DFT-r2SCAN run on V_O + Cl near the interface of a-HfO2 on a-In2O3, 5.4 Å into the amorphous HfO2 from interface 1 (remark: one site in one model; shallow levels aren't counted) finished: charge state stable throughout the band gap of amorphous In2O3 = 1 e